First-principles data

| crystal | symmetry | method | remark | energy of mixing from Rb2Pd3Te4 and K2Pd3Te4 in the Fddd structure [meV/atom] |
|---|---|---|---|---|
| KRb3Pd6Te8 | C2 | WC | doubtful: it includes the strain energy of another functional's geometry | 0.693 |